Relaxed structures from a DFT study of these cases:
- the reaction Al(acnac)2* + F* + Hacnac(g) → Al(acnac)3* + HF(g) (acnac = 4-iminopent-2-en-2-olate) at a top Al atom (originally bonded to 3 F and 3 O) on fluorinated α-Al2O3(0001), with 10.2 F per nm²
- the reaction Al(acnac)3* → Al vacancy + Al(acnac)3(g) (acnac = 4-iminopent-2-en-2-olate) at a top Al atom (originally bonded to 3 F and 3 O) on fluorinated α-Al2O3(0001), with 10.2 F per nm²
- the reaction Al* + 3 F* → Al vacancy + AlF3(g) at a top Al atom (originally bonded to 3 F and 3 O) on fluorinated α-Al2O3(0001), with 10.2 F per nm²
- the reaction Al* + 3 F* + 3 Hacnac(g) → Al vacancy + Al(acnac)3(g) + 3 HF(g) (acnac = 4-iminopent-2-en-2-olate) at a top Al atom (originally bonded to 3 F and 3 O) on fluorinated α-Al2O3(0001), with 10.2 F per nm²
- a top Al atom (originally bonded to 3 F and 3 O) carrying 2 acnac (the surface has 2 F fewer; acnac = 4-iminopent-2-en-2-olate) on fluorinated α-Al2O3(0001), with 10.2 F per nm²
- a top Al atom (originally bonded to 3 F and 3 O) carrying 3 acnac (the surface has 3 F fewer; acnac = 4-iminopent-2-en-2-olate) on fluorinated α-Al2O3(0001), with 10.2 F per nm²

They can include metastable forms and reference structures, such as a clean host or a free molecule. Learned potentials proposed many of the starting structures, and made any amorphous part.

A slab (Al56C15F25H24N3O73), relaxed in r2SCAN+rVV10 with the first 42 atoms held:
196
Lattice="12.5758 0 0 -6.2879 10.891 0 0 0 30" pbc="T T F"
F 8.126 1.446 6.001
F 3.639 3.002 6.001
F -0.848 4.56 6
F 7.23 6.113 6.001
F 2.74 7.672 6
F -1.755 9.225 6
F 6.331 10.783 6
Al 0.031 0.167 7.603
Al 8.114 1.724 7.604
Al 3.624 3.28 7.603
Al -0.867 4.836 7.604
Al 7.217 6.391 7.604
Al 2.726 7.947 7.604
Al -1.766 9.503 7.603
F 8.436 0.029 8.319
F 3.944 1.584 8.319
F -0.547 3.14 8.318
F 7.538 4.697 8.318
F 3.046 6.253 8.318
F -1.445 7.808 8.318
F 6.639 9.364 8.318
O 11.106 0.622 8.385
O 1.325 1.072 8.357
O 6.614 2.178 8.385
O 9.409 2.628 8.357
O 2.123 3.734 8.385
O 4.918 4.184 8.357
O -2.368 5.29 8.385
O 0.427 5.74 8.357
O 5.716 6.846 8.385
O -4.065 7.295 8.357
O 1.225 8.402 8.385
O 4.02 8.852 8.357
O -3.267 9.957 8.384
O -0.472 10.407 8.357
Al 5.508 1.033 9.221
Al 1.017 2.589 9.221
Al 9.102 4.145 9.221
Al 4.61 5.701 9.221
Al 0.118 7.257 9.221
Al -4.372 8.813 9.221
Al 3.712 10.369 9.221
Al 2.667 0.475 9.545
Al 10.751 2.027 9.542
Al 1.765 5.132 9.546
Al -2.726 6.695 9.534
Al 5.361 8.253 9.535
Al 0.867 9.81 9.537
Al 6.249 3.578 9.551
O 4.301 0.112 10.468
O 6.816 0.521 10.492
O 9.616 0.91 10.476
O -0.208 1.673 10.47
O 2.323 2.085 10.488
O 5.123 2.453 10.488
O 7.882 3.22 10.475
O 10.407 3.643 10.495
O 0.621 4.014 10.483
O 3.386 4.778 10.466
O 5.916 5.194 10.473
O 8.718 5.567 10.471
O -1.105 6.334 10.469
O 1.422 6.749 10.482
O 4.221 7.123 10.458
O 6.988 7.89 10.45
O -3.059 8.3 10.476
O -0.27 8.685 10.468
O 2.496 9.447 10.463
O 5.017 9.868 10.482
O -4.752 10.239 10.465
Al 0.026 0.013 11.311
Al 8.085 1.566 11.305
Al 3.6 3.118 11.33
Al -0.89 4.684 11.308
Al 7.191 6.235 11.272
Al 2.717 7.783 11.272
Al -1.787 9.352 11.276
Al 0.892 2.596 11.837
Al 8.952 4.165 11.822
Al 4.466 5.687 11.815
Al -0.003 7.246 11.801
Al -4.492 8.817 11.809
Al 3.606 10.362 11.804
Al 5.368 1.05 11.864
O 8.399 0.172 12.635
O 11.188 0.488 12.637
O 1.067 0.961 12.644
O 2.18 3.616 12.643
O 4.693 4.054 12.631
O 7.435 4.797 12.647
O 0.199 5.611 12.646
O 5.757 6.74 12.604
O 8.301 7.156 12.618
O 1.281 8.298 12.596
O 3.811 8.704 12.631
O 6.559 9.468 12.595
O -3.164 9.84 12.59
O 3.849 1.66 12.682
O 6.7 2.041 12.675
O 9.208 2.528 12.664
O -0.643 3.236 12.7
O -2.307 5.154 12.673
O 2.96 6.36 12.656
O -1.49 7.91 12.655
O -0.661 10.283 12.703
Al 10.788 2.043 13.463
Al 5.455 8.37 13.54
Al 0.988 9.916 13.485
Al 2.629 0.516 13.627
Al 6.267 3.642 13.635
Al 1.814 5.208 13.619
Al -2.654 6.797 13.566
Al 7.075 6.243 13.832
Al 2.602 7.806 13.843
Al 8.091 1.605 13.942
Al 3.494 3.071 13.937
Al -0.962 4.661 13.928
Al -1.879 9.335 13.858
Al 6.265 10.876 13.966
F 6.999 0.406 14.715
F 8.7 5.696 14.67
O 1.507 6.706 14.747
O 6.773 7.745 14.715
O -2.978 8.21 14.717
O 2.277 9.358 14.67
O 5.086 9.739 14.734
O -4.767 10.376 14.714
F -2.218 10.804 14.74
O 2.392 1.939 14.758
F 5.061 2.746 14.757
O 7.658 3.113 14.795
F 0.585 4.276 14.764
O 3.174 4.643 14.767
O 6.01 5.138 14.756
O -1.318 6.188 14.806
F 4.139 7.245 14.821
F -0.343 8.834 14.848
O 9.647 1.093 14.896
O -0.424 1.557 14.916
O 10.462 3.551 14.938
Al 4.474 5.56 15.43
Al -0.015 7.142 15.449
Al -4.529 8.775 15.386
Al 3.602 10.219 15.529
Al 8.834 4.09 15.616
Al 1.139 1.968 15.997
Al 10.796 2.076 16.092
H 2.479 8.347 16.749
H 8.294 6.29 16.919
F 1.024 0.632 17.038
O 9.242 2.803 16.985
O -0.329 2.978 16.964
N 8.286 5.275 17.035
F -4.477 8.403 17.031
N 3.173 9.043 17.004
O 10.743 0.487 17.081
H 3.338 2.465 17.098
F 4.444 5.756 17.089
F 0.093 7.356 17.097
H 7.726 0.587 17.177
N 2.401 2.847 17.199
H -1.755 5.264 17.238
C -0.181 3.981 17.835
C 8.262 2.512 17.852
C 7.953 1.086 18.124
C 7.654 4.899 18.107
C 2.257 3.647 18.2
C -1.38 4.799 18.152
C 3.616 8.875 18.215
C 11.094 0.137 18.308
C 7.531 3.51 18.425
C 1.001 4.28 18.441
H 2.535 7.037 18.449
H 8.78 0.553 18.594
H -2.185 4.194 18.57
H 4.328 3.578 18.747
H 7.303 6.915 18.737
H 7.078 1.009 18.765
H 0.144 1.407 18.81
H -1.125 5.6 18.84
H 5.911 5.829 18.804
C 4.491 9.803 18.827
C 6.987 5.902 18.986
C 3.119 7.735 19.046
C 11.734 1.151 19.193
H 11.127 2.06 19.226
H 6.795 3.229 19.165
C 3.377 3.917 19.154
H 0.983 5.09 19.155
H 3.448 4.98 19.375
H 3.966 7.214 19.495
H 4.813 9.595 19.837
H 2.499 8.12 19.86
H 7.172 5.682 20.038
H 3.174 3.39 20.091
H 11.823 0.759 20.204

A slab (Al56C15F25H24N3O73), relaxed in r2SCAN+rVV10 with the first 42 atoms held:
196
Lattice="12.5758 0 0 -6.2879 10.891 0 0 0 30" pbc="T T F"
F 8.126 1.446 6.001
F 3.639 3.002 6.001
F -0.848 4.56 6
F 7.23 6.113 6.001
F 2.74 7.672 6
F -1.755 9.225 6
F 6.331 10.783 6
Al 0.031 0.167 7.603
Al 8.114 1.724 7.604
Al 3.624 3.28 7.603
Al -0.867 4.836 7.604
Al 7.217 6.391 7.604
Al 2.726 7.947 7.604
Al -1.766 9.503 7.603
F 8.436 0.029 8.319
F 3.944 1.584 8.319
F -0.547 3.14 8.318
F 7.538 4.697 8.318
F 3.046 6.253 8.318
F -1.445 7.808 8.318
F 6.639 9.364 8.318
O 11.106 0.622 8.385
O 1.325 1.072 8.357
O 6.614 2.178 8.385
O 9.409 2.628 8.357
O 2.123 3.734 8.385
O 4.918 4.184 8.357
O -2.368 5.29 8.385
O 0.427 5.74 8.357
O 5.716 6.846 8.385
O -4.065 7.295 8.357
O 1.225 8.402 8.385
O 4.02 8.852 8.357
O -3.267 9.957 8.384
O -0.472 10.407 8.357
Al 5.508 1.033 9.221
Al 1.017 2.589 9.221
Al 9.102 4.145 9.221
Al 4.61 5.701 9.221
Al 0.118 7.257 9.221
Al -4.372 8.813 9.221
Al 3.712 10.369 9.221
Al 2.666 0.477 9.543
Al 10.752 2.028 9.544
Al 6.252 3.58 9.547
Al 1.763 5.132 9.55
Al -2.727 6.693 9.534
Al 5.358 8.25 9.539
Al 0.871 9.81 9.535
O 4.297 0.109 10.466
O 6.813 0.525 10.485
O 9.622 0.905 10.472
O -0.203 1.672 10.474
O 2.323 2.081 10.491
O 5.124 2.456 10.478
O 7.883 3.223 10.465
O 10.412 3.642 10.486
O 0.619 4.009 10.488
O 3.385 4.778 10.469
O 5.915 5.196 10.476
O 8.719 5.57 10.471
O -1.11 6.336 10.464
O 1.423 6.747 10.478
O 4.222 7.123 10.466
O 6.986 7.89 10.462
O -3.065 8.307 10.482
O -0.269 8.684 10.464
O 2.499 9.442 10.456
O 5.022 9.865 10.493
O -4.756 10.242 10.473
Al 0.023 0.023 11.306
Al 8.097 1.569 11.3
Al 3.602 3.12 11.323
Al -0.898 4.682 11.304
Al 7.194 6.226 11.283
Al 2.709 7.784 11.281
Al -1.78 9.351 11.27
Al 5.393 1.051 11.841
Al 8.956 4.155 11.823
Al 4.47 5.691 11.822
Al -0.015 7.24 11.8
Al -4.494 8.808 11.803
Al 3.602 10.367 11.807
Al 0.872 2.606 11.857
O 8.364 0.139 12.589
O 11.201 0.505 12.643
O 9.203 2.53 12.64
O 4.703 4.061 12.639
O 7.44 4.805 12.64
O 0.197 5.602 12.615
O 5.765 6.739 12.625
O 8.304 7.159 12.63
O -1.516 7.912 12.647
O 1.273 8.281 12.593
O 3.804 8.701 12.636
O 6.587 9.473 12.642
O -3.196 9.852 12.614
O 1.077 0.965 12.678
O 3.878 1.671 12.651
O 6.703 2.047 12.66
O -0.653 3.2 12.737
O 2.191 3.605 12.654
O -2.307 5.142 12.666
O 2.96 6.354 12.667
O -0.68 10.276 12.684
Al 2.693 0.555 13.538
Al 5.442 8.347 13.549
Al 0.972 9.896 13.48
Al 10.725 2.044 13.601
Al 6.305 3.651 13.639
Al 1.807 5.201 13.622
Al -2.664 6.775 13.593
Al -1.877 9.321 13.849
Al 8.077 1.59 13.913
Al 3.544 3.102 13.936
Al -0.95 4.673 13.905
Al 7.116 6.236 13.855
Al 2.587 7.781 13.866
Al 6.193 10.867 13.929
F 6.967 0.392 14.679
O 9.605 1.049 14.71
F 5.107 2.751 14.743
F 0.59 4.314 14.715
F 8.715 5.679 14.69
O 6.788 7.752 14.741
O -3.004 8.235 14.724
O 2.236 9.309 14.691
O 5.065 9.715 14.711
F -2.237 10.786 14.731
O 2.521 1.92 14.762
O 7.703 3.113 14.772
O 3.187 4.65 14.785
O 6.034 5.144 14.771
O -1.315 6.209 14.76
O 1.48 6.691 14.752
F 4.14 7.235 14.845
F -0.355 8.842 14.819
O -4.836 10.52 14.885
O -1.984 3.518 14.98
O -0.402 1.456 15.111
Al 3.533 10.3 15.346
Al -4.536 8.791 15.381
Al 4.498 5.553 15.455
Al -0.039 7.152 15.465
Al 8.93 3.913 15.719
Al 1.298 1.328 15.809
Al -1.219 2.631 16.501
H 1.9 5.345 16.682
H 7.278 5.404 16.687
O 0.762 2.851 16.783
O 9.361 2.487 16.887
H 6.863 1.363 16.998
N 8.16 5.033 17.038
F 3.498 10.123 17.004
F 4.565 5.68 17.113
F -0.114 7.412 17.098
F -4.492 8.782 17.068
N 1.983 0.62 17.431
O -1.579 4.229 17.431
H -4.153 10.508 17.536
H 6.835 3.02 17.561
C 1.628 3.483 17.559
C 1.525 4.95 17.63
H 0.492 5.274 17.704
C 7.198 2.022 17.807
C 8.685 1.96 17.88
N 11.528 1.38 17.954
H -0.132 0.956 18.068
C 2.711 1.372 18.229
C 2.603 2.782 18.234
C 8.374 5.407 18.279
H 2.126 5.368 18.433
H 4.598 0.473 18.537
H 6.351 6.115 18.491
H 6.758 1.688 18.745
C -1.878 4.496 18.662
C 10.679 0.915 18.839
H 3.297 3.351 18.837
H 7.613 7.311 18.784
C 9.318 1.281 18.886
C 7.335 6.264 18.937
C 3.708 0.71 19.127
C 9.507 5.072 19.055
H 4.519 9.792 19.423
H -0.219 3.383 19.455
H -2.97 10.656 19.507
H 8.704 0.824 19.648
C -0.849 4.228 19.727
H -0.205 5.104 19.838
C 4.854 10.761 19.805
H 5.941 10.743 19.891
H 4.003 1.351 19.956
H 7.291 6.074 20.009
H 9.44 5.337 20.102
H -1.325 4.034 20.687
H 10.699 0.015 20.79

A slab (Al56C15F25H24N3O73), relaxed in r2SCAN+rVV10 with the first 42 atoms held:
196
Lattice="12.5758 0 0 -6.2879 10.891 0 0 0 30" pbc="T T F"
F 8.126 1.446 6.001
F 3.639 3.002 6.001
F -0.848 4.56 6
F 7.23 6.113 6.001
F 2.74 7.672 6
F -1.755 9.225 6
F 6.331 10.783 6
Al 0.031 0.167 7.603
Al 8.114 1.724 7.604
Al 3.624 3.28 7.603
Al -0.867 4.836 7.604
Al 7.217 6.391 7.604
Al 2.726 7.947 7.604
Al -1.766 9.503 7.603
F 8.436 0.029 8.319
F 3.944 1.584 8.319
F -0.547 3.14 8.318
F 7.538 4.697 8.318
F 3.046 6.253 8.318
F -1.445 7.808 8.318
F 6.639 9.364 8.318
O 11.106 0.622 8.385
O 1.325 1.072 8.357
O 6.614 2.178 8.385
O 9.409 2.628 8.357
O 2.123 3.734 8.385
O 4.918 4.184 8.357
O -2.368 5.29 8.385
O 0.427 5.74 8.357
O 5.716 6.846 8.385
O -4.065 7.295 8.357
O 1.225 8.402 8.385
O 4.02 8.852 8.357
O -3.267 9.957 8.384
O -0.472 10.407 8.357
Al 5.508 1.033 9.221
Al 1.017 2.589 9.221
Al 9.102 4.145 9.221
Al 4.61 5.701 9.221
Al 0.118 7.257 9.221
Al -4.372 8.813 9.221
Al 3.712 10.369 9.221
Al 2.668 0.478 9.54
Al 10.751 2.03 9.54
Al 6.253 3.583 9.547
Al -2.73 6.692 9.538
Al 5.358 8.248 9.539
Al 0.87 9.808 9.535
Al 1.763 5.131 9.55
O 4.299 0.11 10.465
O 6.815 0.525 10.485
O 9.622 0.903 10.467
O -0.202 1.672 10.471
O 2.326 2.083 10.489
O 5.127 2.458 10.478
O 7.881 3.226 10.463
O 10.411 3.642 10.485
O 0.62 4.008 10.489
O 3.386 4.777 10.471
O 5.915 5.2 10.48
O 8.716 5.57 10.475
O -1.112 6.333 10.467
O 1.42 6.744 10.479
O 4.22 7.122 10.467
O 6.983 7.894 10.458
O -3.063 8.308 10.478
O -0.271 8.682 10.465
O 2.498 9.44 10.457
O 5.022 9.864 10.491
O -4.754 10.242 10.469
Al 0.026 0.022 11.296
Al 8.099 1.571 11.29
Al 3.606 3.122 11.322
Al -0.9 4.677 11.305
Al 7.192 6.234 11.295
Al 2.707 7.778 11.282
Al -1.78 9.351 11.269
Al 5.401 1.054 11.839
Al 8.947 4.162 11.83
Al 4.474 5.692 11.828
Al -0.025 7.236 11.805
Al -4.493 8.81 11.8
Al 3.603 10.358 11.803
Al 0.875 2.604 11.853
O 8.372 0.141 12.592
O 11.203 0.501 12.633
O 3.887 1.677 12.646
O 9.201 2.52 12.621
O 4.704 4.062 12.647
O 0.188 5.596 12.625
O 5.763 6.742 12.635
O 8.295 7.177 12.617
O 1.27 8.276 12.591
O 3.804 8.699 12.636
O 6.586 9.476 12.641
O -3.19 9.855 12.607
O 1.093 0.957 12.662
O 6.708 2.05 12.661
O -0.66 3.201 12.725
O 2.186 3.6 12.66
O 7.439 4.81 12.651
O -2.319 5.139 12.679
O 2.956 6.349 12.671
O -1.52 7.904 12.659
O -0.673 10.276 12.679
Al 2.71 0.558 13.522
Al 0.976 9.894 13.475
Al 10.714 2.033 13.551
Al 1.794 5.193 13.623
Al -2.695 6.773 13.628
Al 5.439 8.353 13.556
Al 6.329 3.657 13.658
Al -1.871 9.324 13.844
Al 8.087 1.584 13.897
Al 3.556 3.106 13.934
Al -0.988 4.666 13.905
Al 7.126 6.245 13.876
Al 2.582 7.778 13.865
Al 6.217 10.861 13.912
F 6.976 0.395 14.681
O 9.619 1.059 14.74
F 0.551 4.296 14.736
F 8.686 5.821 14.697
O 6.775 7.772 14.748
O -2.991 8.26 14.736
O 2.238 9.312 14.677
O 5.066 9.739 14.716
F -2.217 10.798 14.715
O 2.548 1.914 14.767
F 5.12 2.755 14.75
O 7.742 3.104 14.773
O 3.167 4.643 14.789
O 6.02 5.151 14.783
O -1.324 6.19 14.786
O 1.473 6.684 14.754
F 4.131 7.241 14.847
F -0.35 8.844 14.82
O -4.813 10.506 14.892
O -0.293 1.464 15.017
O 10.572 3.42 14.972
Al 4.473 5.557 15.45
Al -4.529 8.781 15.393
Al 3.528 10.292 15.374
Al -0.047 7.156 15.456
Al 1.366 1.265 15.821
Al 8.931 3.566 16.009
Al -1.028 2.569 16.288
H 7.155 5.251 16.533
H 7.385 1.913 16.66
H 1.808 5.338 16.722
O 0.743 2.797 16.816
N 7.989 4.89 16.993
F 3.386 9.978 17.009
N 8.288 2.057 17.111
F 4.487 5.678 17.11
F -0.111 7.419 17.093
F -4.478 8.796 17.083
O -2.094 3.808 17.312
N 2.103 0.628 17.446
O 11.21 1.261 17.413
C 1.57 3.473 17.614
C 1.392 4.935 17.65
H -4.053 10.517 17.58
H 0.338 5.209 17.663
H 6.259 0.831 18.02
C 8.35 1.337 18.194
C 8.158 5.314 18.211
C 2.682 1.392 18.331
C 2.531 2.81 18.323
H 6.262 6.326 18.266
H 1.073 10.366 18.328
H 1.913 5.398 18.484
C 7.147 0.52 18.571
C 10.776 0.979 18.606
C -2.224 4.2 18.573
C 7.198 6.281 18.82
H 7.654 7.274 18.807
C 9.489 1.138 19.034
H 3.175 3.4 18.959
C 9.266 4.9 19.006
H 5.76 10.242 19.01
H -0.435 3.148 19.154
H -2.465 10.664 19.169
C 3.495 0.779 19.429
C 11.789 0.305 19.479
H 0.13 0.898 19.525
C -1.105 3.918 19.526
H 6.956 0.577 19.644
H 4.362 1.398 19.658
H -0.521 4.825 19.7
H 6.999 6.016 19.86
H 9.272 0.727 20.012
H 9.277 5.221 20.039
H 2.888 0.725 20.338
H 11.414 0.123 20.484
H -1.513 3.592 20.481
